When Ba1 Lu2 O4 (Fd-3m) is calculated with r2SCAN+D3(BJ)-ATM, the static dielectric constant is 15.4.
When Cu2 La1 Lu1 O2 S2 (P4mm) is calculated with r2SCAN+D3(BJ)-ATM, the static dielectric constant is 21.2.
When Cs1 K1 O3 Pb2 (C2) is calculated with DFT-PBEsol, the static dielectric constant is 10.7.
We ran DFT-PBEsol on ordered CdS0.2Se0.8 (I-4) (remark: doubtful) and found that its static dielectric constant is 11.3.
When F6 P1 Tl1 (R-3m) is calculated with DFT-r2SCAN, the static dielectric constant is 8.4.
When CaBiBO4 (C2/m) is calculated with DFT-PBEsol, the static dielectric constant is 23.1.
When F3 Na3 O3 W1 (R3) is calculated with r2SCAN+D3(BJ), the static dielectric constant is 5.8.
When Ba1 Bi1 O6 Sr1 V1 (R3) is calculated with DFT-PBEsol, the static dielectric constant is 36.6.
We ran r2SCAN+D3(BJ)-ATM on cristobalite-type GeO2 (P4_12_12) and found that its static dielectric constant is 5.4. Experiment gives GeO2 (phase not stated) a static permittivity of 7.44 (in the basal plane, 298 K, infrared).
We ran DFT-r2SCAN on MgZn4Se5 (I-4m2) (-4.5% biaxial strain in the (001) plane, other dimensions held) and found that its static dielectric constant is 8.0.
We ran DFT-r2SCAN on RbNaBr2 (R-3m) and found that its static dielectric constant is 5.7.
When Rb2AuAgTe2 (C2/m) (on the lattice of Rb2AuAgSe2) is calculated with DFT-r2SCAN, the static dielectric constant is 6.9.